Calculated properties

When Si-site Fe (FeSi) in Si2ON2 (Cmc2_1, orthorhombic) is calculated with r²SCAN, the unpaired-spin count for q = 0 is 4, the unpaired-spin count for q = -1 is 5, the unpaired-spin count for q = -2 is 4, the m_loc(Fe), q = 0, PAW-sphere projection is 3.27 Bohr magnetons, the m_loc(Fe), q = -1, PAW-sphere projection is 3.95 Bohr magnetons and the m_loc(Fe), q = -2, PAW-sphere projection is 3.46 Bohr magnetons. We ran r²SCAN (VASP) on N on Si's site at the triple Shockley stacking fault (5,3) on (0001) in SiC (P63mc) (4H polytype, Zhdanov numbers counted towards the Si face, charge +1, relative to its cubic site in the bulk on the polar fault's lower-energy side) (remark: not checked against measurements; uncertain by about 0.01 eV from the potential step across the fault) and found that its site energy E_site in cubic (ABC) stacking at a distance of 0.9 Å from the central plane of the fault in the anion-face direction is 0.184 eV, its segregation energy in a hexagonally stacked layer 1.6 Å from the fault centre towards the cation face is 0.244 eV, its site energy E_site in cubic (ABC) stacking at a distance of 3.5 Å from the central plane of the fault in the anion-face direction is 0.108 eV, its site energy ΔE in a cubic stacking environment, 4.1 Å from the centre of the planar defect towards the cation-terminated face is 0.174 eV and its segregation energy in a hexagonally stacked layer 14.2 Å from the fault centre towards the cation face is 0.315 eV.